| Compound | Symmetry | System | Functional | Remark | Result |
|---|---|---|---|---|---|
| ordered GaAs0.75Sb0.25 | No. 8 | substitutional Se on the Sb site (site 2 of 2), substituted fraction x = 1/6 | DFT (LDA) | doubtful: it includes the strain energy of another functional's geometry | ΔE_sub -0.35 eV |
| ordered Zr0.8Ti0.2O | No. 12 | - | PBEsol+DMFT | - | largest lasting magnetic moment of any d shell in the paramagnetic regime 0.133 Bohr magnetons; maximum instantaneous local moment of a d shell 1.431 Bohr magnetons; effective mass enhancement 1.066 |
| Ag2Al | C2/c | (001) surface, 6.9 Å film | MGGAC | - | workfunction 4.75 eV |
| RbAgHgSe2 | C2/m | (010) surface, 6.6 Å film | DFT (r2SCAN) | - | surface energy σ 0.22 J m⁻² |
| Ba1 Se2 Zn1 | No. 84 | substitutional Ga on the Zn site, substituted fraction x = 1/8 | r2SCAN+rVV10 | doubtful: it includes the strain energy of another functional's geometry | ΔE_sub 1.53 eV |
| K1 La1 S4 Si1 | No. 4 | neutral antisite K on the La sublattice, 28 atoms per supercell | DFT-PBEsol | doubtful: the moment doesn't fit the electron count, so bands are partly filled on this k-mesh | calculated largest energy gap near the Fermi level 2.704 eV; calculated highest occupied to lowest unoccupied eigenvalue gap 0.000 eV |
| NdSF | P4/nmm | (001) surface, 13.6 Å film | DFT-PBEsol | doubtful: the run may have ended in a false, metastable or unconverged electronic or spin state | workfunction 5.63 eV |
| N6 P1 Sb1 Zn4 | No. 8 | - | DFT (r2SCAN) | - | hole effective mass (harmonic mean over directions) 0.865 mₑ |